r2SCAN predicts that Zn₃Hg₂S₂Te₃ [R3m] has a lowest optical phonon at the zone centre (negative if imaginary) of 18.23 cm⁻¹. PBEsol0 gives AuBO₂ [C2/c] a calculated band gap of 3.77 eV.